Simulation summary

| crystal | space group | system | theory | remark | Fermi contact hyperfine parameter a of ¹¹⁵In [MHz] | ¹¹⁵In dipolar hyperfine coupling T (A∥ = A_iso + 2T) [MHz] |
|---|---|---|---|---|---|---|
| indium gallium zinc oxide (InGaZnO4) | P2/m | O-Sn pair (O_{i}–Sn_{Ga}), Ga and Zn ordered in rows, charge 0, spin 1/2, about C1 symmetry, nucleus: In with 6 O at 2.14 to 2.22 Å, 4.04 Å from the atom with the most spin | DD-PBE0 on HSE06 geometries | this charge is never the stable one; the isotropic part lacks core polarization | -19.5 | 1.51 |
| c-diindium trioxide | - | substitutional Li on the In site (LiIn), charge -1, spin 1/2, on the In site with 6 O at a mean 2.19 Å, about C1 symmetry, nucleus: In with 6 O at 2.09 to 2.28 Å, 2.28 Å from the atom with the most spin | hybrid DFT (HSE06) | this charge is never the stable one; the isotropic part lacks core polarization | -56.5 | -1.98 |